r²SCAN predicts that the neutral Rh vacancy (VRh) (next to 3 Cu, 6 Rh and 5 Ti) in intermetallic Ti2Rh3Cu (#164) (cell size N_atoms = 36) has an electronic DOS in a window of about ±0.4 eV centered on the Fermi energy of 0.428 states/eV per atom.
optPBE-vdW predicts that a substitutional N impurity at the O site (NO) (6-fold site) in strontium niobium oxide (Sr6NbO8) (#139) (1 in every 16 substituted) has an electronic DOS in a window of about ±0.4 eV centered on the Fermi energy of 0.433 states/eV per atom.
PBEsol gives intermetallic CrIr3 (#221) (remark: doubtful: the average over energy may be far from the value at the Fermi level itself, and can even change the other way) an electronic DOS in a window of about ±0.4 eV centered on the Fermi energy of 0.756 states/eV per atom and a spin polarization near E_F of 36.02 %.
HSEsol predicts that a substitutional Ag impurity at the Pt site (AgPt) in intermetallic PtPdSn4 (#123) (1 in every 4 substituted) has an electronic DOS in a window of about ±0.4 eV centered on the Fermi energy of 0.308 states/eV per atom.
MS-B86bl predicts that a neutral Mg self-interstitial (Mg_{i}) in magnesium nickel silicide (MgNiSi) (#129) (cell size N_atoms = 48) (remark: doubtful: a label or description may not fit the structure that was computed) has an electronic DOS in a window of about ±0.4 eV centered on the Fermi energy of 0.473 states/eV per atom.
BEEF-vdW predicts that intermetallic MnPdNi4 (#2) has an electronic DOS in a window of about ±0.4 eV centered on the Fermi energy of 1.159 states/eV per atom, a spin polarization near E_F of -38.11 % and a largest single-site spin moment (m_max) of 3.424 μ_B.
r2SCAN-L gives a substitutional Hf impurity at the Co site (HfCo) in cobalt silicide (Co3Si) (#194) (1 in every 18 substituted) an electronic DOS in a window of about ±0.4 eV centered on the Fermi energy of 1.185 states/eV per atom.
r2SCAN+SOC gives Sb substituting for Ru in Ti4RuAlN2 (P-6m2) (1 in 4) an electronic DOS in a window of about ±0.4 eV centered on the Fermi energy of 0.491 states/eV per atom.
TM predicts that a substitutional Hf impurity at the Ta site (HfTa) (next to 2 Ta and 6 W) in intermetallic Ta3W13 (#38) (1 in every 6 substituted) has an electronic DOS in a window of about ±0.4 eV centered on the Fermi energy of 0.392 states/eV per atom.
r2SCAN+SOC predicts that intermetallic Pd2Au (#139) has an electronic DOS in a window of about ±0.4 eV centered on the Fermi energy of 1.148 states/eV per atom.
PBEsol predicts that a substitutional P impurity at the O site (PO) in lanthanum tin oxide (La3SnO2) (#139) (1 in every 10 substituted) has an electronic DOS in a window of about ±0.4 eV centered on the Fermi energy of 0.411 states/eV per atom.
r2SCAN+D3(BJ) predicts that the neutral In vacancy (VIn) in magnesium scandium indium nitride (MgSc2InN) (#123) (cell size N_atoms = 30) has an electronic DOS in a window of about ±0.4 eV centered on the Fermi energy of 0.355 states/eV per atom.